First-principles data

Crystal, Symmetry, System, Method, Remark, Highest optical phonon frequency at Γ [cm^-1]
molybdenum sulfide (MoS₂), -, two-dimensional structure, PBE, without LO-TO splitting, 457
Cd₄SeSTe₂, "Pm, monoclinic", -, PBEsol, without LO-TO splitting, 260